Computed values

1. Hf3Pd2NiGaAl2(010) slab [Amm2], 6.1 Å thin film: HSE06 calculated band gap 0.00 eV